According to r2SCAN+rVV10//rev-vdW-DF2, the reaction Ni(Cp)* → Ni(cyclo[CCHCHCHCH])* + H* on Si-terminated NiSi2(111) (remark: this method puts whole depositions too far uphill) has a reaction energy with each species adsorbed separately of -0.03 eV.
At the DFT (r2SCAN) level, an O atom (bonded to 2 Ga and 1 Zn; 2.47 Å from the defect) at an O vacancy holding one H (charge -1; as H on metal; the missing O was bonded to 1 In, 2 Ga and 1 Zn; nearest metals Ga at 1.6 Å, In at 1.8 Å, Ga at 2.1 Å, Zn at 2.6 Å and Zn at 3.6 Å) in In-Ga-Zn oxide (amorphous, 1:2:1 metal atomic ratio) (remark: such values missed their lab check; a learned potential made the glass; metals trap two of the electrons, and in HSE06 such forms are almost never as stable as charge +1) shows an oxygen-17 quadrupolar coupling C_Q of 5.00 MHz and an EFG asymmetry parameter η of 0.45.
At the PBEsol ΔSCF on r2SCAN geometries level, a defect pair of an interstitial hydrogen atom and a carbon dopant on a nitrogen site (H(i)–C(N)) in 2H-aluminium nitride (charge 0, atom: Al with 3 N at 1.89 to 1.90 Å and 1 C at 1.94 Å, 1.9 Å from the defect) (remark: such values missed their lab check, which had only other elements) shows a ΔEB(Al 2p) relative to the perfect crystal of 0.07 eV.
At the r2SCAN+rVV10 level, wurtzite GaN with 8.33% Ca and 8.33% Ge on the cation sublattice (zero stress, one Ga40Ca4Ge4N48 special quasirandom structure (SQS)) shows an effective coordination number of Ga of 3.9, an average bond distance of Ga to its bonded neighbors of 1.946 angstrom, an effective coordination number of Ca of 4.0, an average bond distance of Ca to its bonded neighbors of 2.238 angstrom, an effective coordination number of Ge of 3.9 and an average bond distance of Ge to its bonded neighbors of 1.891 angstrom.